Simulation summary

| formula | space group | system | method | result |
|---|---|---|---|---|
| YMg₂In₃ | Pmmm, #47 | - | r²SCAN | theoretical density 5.60 g/cc; energy relative to competing phases 95 meV atom⁻¹; cohesive energy 2.75 eV atom⁻¹; Fermi-level density of states 0.41 per eV per atom |
| HgIn₄Te₂Se | P2/m, #10 | - | HSEsol | atomic volume 27.0 Å3/atom |
| LiCuIn₂Te₄ | I4̄, #82 | - | r²SCAN | ΔEf -0.57 eV atom⁻¹ |
| NiTeO₄ | P2/c, #13 | - | r²SCAN | shear modulus 86 GPa; Young's modulus 221 GPa |
| ordered Mg₀.₅Cd₀.₅Se | P4̄m2, #115 | temperature: 300 | HSE06 | component of the lattice thermal conductivity tensor along c at room temperature (DFT-HSE06, BTE) 7.23 W/m·K |
| In₃AsS₃ | R3m, #160 | temperature: 300 | Boltzmann equation in r2SCAN | average lattice thermal conductivity at room temperature (r2SCAN) 8.25 W/m·K; worst-direction phonon thermal conductivity kph at room temperature (Boltzmann transport, r2SCAN) 7.91 W/m·K; κL,max/κL,min at room temperature (r2SCAN, BTE) 1.13; average phonon linewidth-to-frequency ratio at room temperature from the Boltzmann transport equation with r2SCAN 1.25 %; wave-like tunneling fraction of the lattice thermal conductivity at room temperature from the Boltzmann transport equation with r2SCAN 1.31 % |
| HgCd₂Te₂Se | Cmc2₁, #36 | - | r2SCAN+rVV10 | net magnetization 0.00 μB/atom |
| K₄OsO₅ | C2, #5 | (001)-oriented surface | r²SCAN | surface energy γ 0.37 J/m² |
| Ca₃Au | Pnma, #62 | - | r²SCAN | majority-minus-minority spin polarisation of the current 0.00 %; minimum plasma frequency over all directions 2.70 eV; intraband plasma frequency maximised over crystal directions 3.11 eV; product of bulk resistivity and electron mean free path 22.5 10⁻¹⁶ Ω m²; ρλ along the best axis 19.4 10⁻¹⁶ Ω m²; ρλ along the worst axis 26.6 10⁻¹⁶ Ω m² |
| CaMn₂Ge₂ | I4/mmm, #139 | - | time-dependent r2SCAN | energy of the dominant peak in the electron energy-loss spectrum from time-dependent DFT 15.6 eV |
| BiSb₂Te₄ | R3̄m, #166 | (0001)-oriented surface | r2SCAN+rVV10 | E_vac − EF 4.38 eV |
| Li₄Ni₃Mn(PO₄)₄ | Pm, #6 | - | r2SCAN+U, with HSE06's ε∞ | maximum zone-center phonon frequency with LO-TO splitting 1176 cm-1; static birefringence 0.133 |
| BeSiAsP | I2₁2₁2₁, #24 | (101)-oriented surface | r²SCAN | surface energy γ 1.16 J/m² |
| Ni₁₅PtGe₄ | P4/mmm, #123 | - | r²SCAN | atomic volume 11.2 Å3/atom |
| Ti₈O₂N₃ | R3̄m, #166 | - | r²SCAN | shear modulus 66 GPa; Young's modulus 180 GPa |
| VPd6Al | Fm-3m | gap: HSE06, wavelength: 365, period: 100, width: 30, height: 150 | r2SCAN, with independent particles | film n at 365 nm 1.88; k_film(365 nm) 3.18 |